Simulation summary

* amorphous InGaZnO4 (cooled at 270 K/ps), O atom (bonded to 1 In and 2 Ga; 3.19 Å from the defect) at an O vacancy (charge 0; the missing O was bonded to 2 In and 1 Ga; nearest metals Ga at 1.6 Å, In at 1.7 Å, In at 2.5 Å, In at 3.5 Å and In at 3.5 Å): r²SCAN (remark: not checked against measurements; a learned potential made the glass; with the core hole its sign may differ) initial-state O 1s binding-energy shift (relative to its element's mean in the defect-free film) 0.88 eV, initial-state O 1s binding-energy shift (relative to the same atom without the defect) 0.05 eV